{"compound": "low-density amorphous InGaZnO4 (5.53 g/cm³)", "system": "In atom (with a share of the trapped electrons; neighbours O at 2.14, 2.18 and 2.22 Å; nearest metal In at 3.05 Å; 4.12 Å from the defect) at interstitial H (charge -1; as a hydroxyl; nearest metals Ga at 2.4 Å, Ga at 2.5 Å, Zn at 2.5 Å, Zn at 2.7 Å and In at 2.9 Å)", "method": "r²SCAN ΔSCF", "remark": "not checked against measurements; a learned potential made the glass; metals trap two of the electrons, and in HSE06 such forms are almost never as stable as charge +1; includes a lasting rearrangement of the glass; without the cell's charged background, about 0.2 eV higher per unit of positive charge", "In 3d core-level shift (CLS) from the mean In binding energy in the pristine film [eV]": -0.21}